With CHGNet 0.3.0+D3(BJ) (machine-learned potential), we obtain for AlCl3 in R-3 (at 4.5 GPa) (remark: without LO-TO splitting) a highest zone-center phonon frequency of 424 cm-1.